We ran B2GP-PLYP-D3(BJ)//ωB97X-D3(BJ) on the gas-phase ion-pair formation e⁻ + As(vinyl)2 → As(vinyl)⁻ + C2H3⁺ + e⁻ (remark: not checked against measurements) and found that its thermodynamic energy threshold E_thr at 0 K is 10.60 eV.
When homolytic cleavage of the Sc–Cl bond in gaseous ScCl is calculated with CCSD(T)//ωB97X-D3(BJ) (remark: not checked against measurements; a ground state's spin is unsure), the BDE at 0 K is 4.53 eV.